Calculated properties

According to GGA-PBEsol, Al₃PAs₂ (Cc) has a formation enthalpy of -0.48 eV per atom.